bare Si(001)-2×1, band of the antisymmetric B-H stretch of BH2 bonded to two Ge (one mode per cell) at the reacting site after the step BH3(g) → BH2* + H* (at the two atoms of one dimer (bare Ge and bare Ge)), A<sub>cell</sub> = 2.4 nm² by rev-vdW-DF2 (remark: the product may have lower forms) => wave number (harmonic) 2549 cm-1